DFT results

crystal & symmetry & method & remark & mixing enthalpy with respect to I-4m2 BaMnRhP2 and I-4m2 BaMnRhAs2 [meV/atom] \\
\hline
BaMnRhAsP & C222_1 & r²SCAN & doubtful: it includes the strain energy of another functional's geometry & 79.68 \\